Calculated properties

Within PET-OMAD-S (machine-learned potential), a neutral Ti self-interstitial in Ti₆N (P3̄1m, #162) (28-site supercell, μ_N at the N-rich limit) is found to have a defect formation energy of 3.22 eV.

Within DFT-PBEsol, the (11-20) surface of Zr2PbC (P63/mmc) (6.7 Å film) is found to have a work function of 3.37 eV.

Neutral Te on the Sc site (12-fold site) in Sc₅Te₄ (I4/m, #87) (27-site supercell) was studied in DFT-r2SCAN, where its density of states within about 0.4 eV of the Fermi level equals 0.923 states/eV per atom.

Within DFT (LDA), In₅GaP₆ (C2, #5) is found to have a hole mass (harmonic mean over directions) of 0.117 m_e.

LaPd₆Te₂ (I4mm, #107) was studied in DFT-r2SCAN, where its volume equals 20.4 Å³/atom.

TaRuGe (P6̄m2, #187) was studied in WC, where its density of states within about 0.2 eV of the Fermi level equals 0.498 states/eV per atom and its mean Fermi velocity equals 5.866 10⁵ m/s.

A (001) slab of barium orthogermanate (I4/mmm, #139) (thickness t = 6.5 Å) was studied in DFT-r2SCAN, where its ionization energy equals 3.04 eV.

Within DFT (LDA), Pt₂BiSb (P6̄m2, #187) is found to have a density of states within about 0.4 eV of the Fermi level of 0.500 states/eV per atom.

Within SevenNet-l3i5 (machine-learned potential), Zr₄Si₅Ge₃ (Cm, #8) is found to have a shear modulus (Hill average) of 60.05 GPa, a Young's modulus (Hill average) of 153.4 GPa, a highest zone-centre vibration of the computed cell of 394.0 cm⁻¹, an energy of mixing from ZrSi2 and ZrGe2 in the Cmcm structure of 29.42 meV/atom, a Poisson's ratio (Hill average) of 0.278 and a longitudinal speed of sound in a polycrystal of 5.836 km/s.

The (0001) surface of Sc4HfAl2 (R-3m) (21.8 Å film) was studied in DFT (LDA), where its work function equals 3.01 eV.

Within DFT-r2SCAN, Cs₂RuF₂Br₄ (I4/mmm, #139) (remark: doubtful) is found to have a mean electron mass of 6.09 m_e.

Within DFT-r2SCAN, a neutral N vacancy in Hf4ZnInN2 (P-6m2) (32-atom cell) is found to have a mean outward shift of the defect site's first shell of neighbours of 0.034 Å and a largest shift of a host atom of 0.044 Å.

A (0001) slab of MgMn₂F₆ (R3̄, #148) (thickness t = 10.1 Å) was studied in r2SCAN+rVV10, where its ionization energy equals 6.45 eV.

Within r2SCAN+D3(BJ), Lu substituting for Hf in HfZr3STe7 (P3m1) (1 in 4) is found to have a lattice constant a of 3.950 Å, a lattice constant c of 26.48 Å, a mean distance from the doped site to its 6 nearest neighbours of 2.943 Å and a change in volume per atom of 0.091 %.

Fe substituting for Ni in L12 Ni3Sn (Pm-3m) (1 in 24) was studied in PBEsol+DMFT, where its largest lasting moment of a d shell in the paramagnet equals 2.120 μB and its largest instantaneous moment of a d shell equals 2.439 μB.

In6AlGaPtO8 (F-43m) was studied in DFT-r2SCAN, where its energy of formation equals -1.83 eV/atom.

Sc-site W (12-fold site) in Sc₄O (Pm3̄m, #221) (1 out of 32) was studied in DFT-r2SCAN, where its lattice constant a equals 4.526 Å, its mean distance from the doped site to its 12 nearest neighbours equals 3.082 Å and its change in volume per atom equals -1.702 %.

A neutral C vacancy (next to 3 Mo and 3 Nb) in TaNbMo₂C₂ (P3m1, #156) (24-site supercell) was studied in DFT-r2SCAN, where its mean outward shift of the defect site's first shell of neighbours equals 0.015 Å and its largest shift of a host atom equals 0.066 Å.

Within DFT-HSE06, FeIr₄Al₃ (P4/mmm, #123) is found to have a density of states within about 0.4 eV of the Fermi level of 0.289 states/eV per atom, a spin polarisation near the Fermi level of -14.99 % and a largest spin moment on one atom of 3.725 μB.

Within DFT-PBEsol, neutral Co on the Sc site in ScCo₄Zn (F4̄3m, #216) (24-site supercell, all Δμ = 0 relative to the elemental phases) is found to have a defect formation energy of 2.60 eV.

PbCd₅S₃Te₃ (Cm, #8) was studied in HISS, where its calculated widest gap near the Fermi level equals 2.064 eV and its calculated gap between filled and empty levels equals 2.064 eV.

Within PET-OMat-S (machine-learned potential), neutral Co on the Si site (next to 7 Co and 3 Ni) in Co₃NiSi₂ (Pmn2₁, #31) (24-site supercell, all Δμ = 0 relative to the elemental phases) is found to have a defect formation energy of 2.03 eV.

In experiments on undoped Ga0.25Al0.75As (alloy, F-43m), the band gap is 2.0 eV (300 K, indirect, Schottky barrier photoresponse). Pb substituting for Al (site 4 of 6) in GaAl3As4 (R3m) (1 in 18) was studied in BLYP (remark: doubtful), where its calculated widest gap near the Fermi level equals 0.628 eV.

Within DFT-r2SCAN, a (112̄0) slab of Ca₄PdAu₂Ag (R3̄m, #166) (thickness t = 10.1 Å) is found to have a mean distance to the nearest neighbour of 2.951 Å, a distance between the film's outermost nuclei of 8.024 Å and a shortest distance between two atoms of 2.868 Å.